Simulation summary

Task: estimate the HSE result for a $\mathrm{Cu_{In}}$ center in bixbyite In$_2$O$_3$ (charge -1, spin 1/2, on the In site with 6 O at a mean 2.19 Å, about C2 symmetry, nucleus: In with 6 O at 2.11 to 2.22 Å, 3.4 Å from the atom with the most spin, mean of 2 alike).
Answer: C$_Q$(¹¹⁵In) 147 MHz, η 0.44 and integrated spin magnetization in the atom's Voronoi volume 0.000 electrons

Q: What does r2SCAN on HSE06 geometries give for the ($\mathrm{Ga_{Zn}}$ + $\mathrm{V_{In}}$) complex in InGaZnO$_4$ in P2/m (Ga and Zn ordered in rows, charge -1, spin 1/2, on the In site with 6 O at a mean 2.19 Å, about Cs symmetry, nucleus: In with 6 O at 2.11 to 2.29 Å, 3.97 Å from the atom with the most spin, mean of 2 alike)?
A: The C$_Q$(¹¹⁵In) is -130 MHz and the integrated spin magnetization in the atom's Voronoi volume is 0.000 electrons.